First-principles data

PtNi₃GeSi₃ [Pm, no. 6] by WC (remark: doubtful: it includes the strain energy of another functional's geometry) → energy of mixing from Pt4GeSi3 and Ni4GeSi3 in the Pm structure -0.510 meV/atom